Computed values

Task: estimate the r2SCAN+rVV10 result for MgCp2 adsorbed on bare MgO(100) (coverage 0.71 per nm², intact).
Answer: shortest nonbonded C···Mg distance between adsorbate C and surface Mg 3.05 Å and largest change in Mg–C bond distance upon adsorption 0.013 Å